Ta3WMo8 (space group P1, triclinic), neutral tantalum vacancy (site 1 of 3), 24-atom simulation cell, with respect to the elemental phases by PBEsol -> defect formation energy 4.30 eV
Zr4SiC2 (space group P21/m, monoclinic), neutral zirconium vacancy (16-fold site), 28-atom simulation cell, with respect to the elemental phases by PBEsol -> defect formation energy 4.28 eV